Calculated properties

Crystal & Symmetry & Theory & Result \\
\hline
orthorhombic ZrNbCrN$_{3}$ & Imm2, No. 44 & optB88-vdW & electronic DOS in a window of about ±0.2 eV centered on the Fermi energy 0.463 states/eV per atom; electron spin polarization in an energy window around E$_{F}$ 10.79 %; largest atomic spin magnetic moment 2.370 μ_B \\
YZnGaO4 & R3m & SevenNet-0 (machine-learned potential) & lowest zone-center optical phonon frequency (negative if imaginary) 94.76 cm-1 \\